DFT results

When CuScSe₃Sn (Pnma) is calculated with DFT (r2SCAN), the formation enthalpy is -1.0 eV atom⁻¹.
When NaVO₂(IO₃)₂·H₂O (P2₁) is calculated with hybrid DFT (HSE06), the computed E_gap is 4.4 eV.